Calculated properties

Compound; Symmetry; Functional; Result
Cu₄Ge₄Y₃; #71; r2SCAN; "average QTAIM atomic volume of Y 15.2 Å³; average QTAIM atomic volume of Cu 14.8 Å³; average QTAIM atomic volume of Ge 22.0 Å³"
Bi4V2O11; Cm; r2SCAN; "average QTAIM atomic volume of Bi 19.6 Å³; average QTAIM atomic volume of V 7.5 Å³; average QTAIM atomic volume of O 14.9 Å³"